DFT results

compound  case  functional  remark  result
HfAl₂O₅ (amorphous)  reaction Al-O + NH3 → Al-NH2 + H-O of one molecule with one Al-O bond, at one 1.83 Å bond picked for a low transition state and for a low product, with the attacked Al bonded to 4 O, and the leaving O to 2 Al and 1 Hf at angles of 109° and 132° to the bond  r2SCAN on r2SCAN+rVV10 geometries  not checked against measurements; a learned potential made the glass; other bonds change too; the search is unsure in glasses with a metal  energy of the pre-reaction complex relative to the gas-phase molecule and the bare glass 0.68 eV
reaction Rh(cod)(Cp)* → Rh(cod)* + (Cp)* on Rh(211)  cod: 1,5-cyclooctadiene  rev-vdW-DF2  this method puts whole depositions too far uphill  ΔrE for separately adsorbed species -1.62 eV
gas-phase electron-impact dissociative ionization e + HfF₃ → HfF₂⁺ + F + 2e  -  PBE0-D3(BJ)//ωB97X-D3(BJ)  not checked against measurements  0 K thermochemical limit for the reaction 14.27 eV
ABC-type thermal CoAl ALD on Al/Co-terminated CoAl(110) (A: Co(acac)2, B: Al(CH₃)₃, C: H₂)  doses: 10 Pa for 2 s then 100 Pa for 10 s then 100 Pa for 10 s, with 5 s purges, acac: acetylacetonate  a mean-field microkinetic model on RPBE//rev-vdW-DF2 (worse than guessing on published processes)  this model missed its lab check; the model has no sink for the precursor's carbon, so any that stays limits growth; the cycles deposit an excess of the co-reactant's metal, with solid C favoured  net Al GPC at 400 °C 6.7 atoms/nm²; net Co GPC at 400 °C 0.00 atoms/nm²
amorphous In-Ga-Zn oxide (In:Ga:Zn = 2:1:1)  O atom (bonded to 4 In; 2.96 Å from the defect) at interstitial H (charge -1; as a hydroxyl; nearest metals Ga at 2.4 Å, In at 2.7 Å, In at 2.7 Å, In at 2.8 Å and In at 2.8 Å)  r²SCAN  such values missed their lab check; a learned potential made the glass; metals trap two of the electrons, and in HSE06 such forms are almost never as stable as charge +1  oxygen-17 quadrupolar coupling C_Q 2.11 MHz; EFG asymmetry parameter η 0.79
the reaction Ti(NH)* → Ti* + NH* on N/Ti-terminated TiN(100)  -  rev-vdW-DF2  this method missed its lab check  activation energy from the adsorbed reactant 2.28 eV
isolated system of one neutral cadmium atom and one neutral lutetium atom  most stable electronic state found, E = 0 for the dissociated atoms  scalar-relativistic MP2  not checked against measurements  energy relative to the separated atoms at R = 1.5 Å 30.34 eV; energy relative to the separated atoms at R = 1.6 Å 20.76 eV; energy relative to the separated atoms at R = 1.8 Å 10.07 eV; energy relative to the separated atoms at R = 2 Å 4.963 eV; energy relative to the separated atoms at R = 2.2 Å 2.285 eV; energy relative to the separated atoms at R = 2.4 Å 0.894 eV
gas-phase dissociative ionization e⁻ + nBuSH → nPr + CH2SH⁺ + 2 e⁻  parent molecule: 1-butanethiol  B2GP-PLYP-D3(BJ)//ωB97X-D3(BJ)  not checked against measurements  0 K thermochemical limit for the reaction 10.93 eV
a-Ga₂O₃  O atom (neighbours Ga at 1.90 Å (which has 4 O), Ga at 1.92 Å (4 O), Ga at 1.97 Å (5 O); 2.55 Å from the defect) at an O vacancy (charge +1; the missing O was bonded to 3 Ga; nearest metals Ga at 1.7 Å, Ga at 1.9 Å, Ga at 2.1 Å, Ga at 3.0 Å and Ga at 3.5 Å)  r²SCAN  not checked against measurements; a learned potential made the glass; this form is never the stable one in HSE06  one-third of the trace of the ¹⁷O hyperfine tensor -87.0 MHz; smallest-magnitude ¹⁷O A-tensor principal component -78.0 MHz; ¹⁷O hyperfine tensor eigenvalue of second-largest magnitude -79.0 MHz; ¹⁷O hyperfine tensor eigenvalue of greatest magnitude -104 MHz
a-InGaZnO (In:Ga:Zn = 1:3:6)  O atom (bonded to 1 Ga and 3 Zn at 1.83 to 2.25 Å), defect-free quenched configuration #1  r²SCAN  such values missed their lab check; a learned potential made the glass  oxygen-17 quadrupolar coupling C_Q 2.65 MHz; EFG asymmetry parameter η 0.70
gaseous Hf(OMe)⁺  singlet, cation of: methoxohafnium  ωB97X-D3(BJ)  -  Hirshfeld charge q(Hf) 0.97 e; Hirshfeld (stockholder) charge of coordinated methoxide 0.03 e
a single Cu adatom on Cu(100) under 1.5% of biaxial tension  -  RPBE  not checked against measurements  lowest hopping diffusion barrier 0.542 eV; Ea (exchange mechanism, adatom with surface atom) 0.639 eV